DFT-LDA predicts that the (110) surface plane of Ta-Cu-Zn compound TaCu<sub>2</sub>Zn<sub>3</sub> (P4/mmm) (6.0 Å slab) (remark: doubtful: it includes the strain energy of another functional's geometry) has an E<sub>surf</sub> of 2.4 J/m².